Computed values

Calculations on SiCl2 adsorbed on Mo(110) with optB88-vdW//rev-vdW-DF2 (remark: the same calculation in rev-vdW-DF2 missed its lab check on binding energies) yield a Gibbs free energy change on adsorption (harmonic) at 200 °C and 10 Pa of -1.68 eV, a Gibbs free energy change on adsorption (harmonic) at 300 °C and 10 Pa of -1.43 eV and a Gibbs free energy change on adsorption (harmonic) at 400 °C and 10 Pa of -1.18 eV.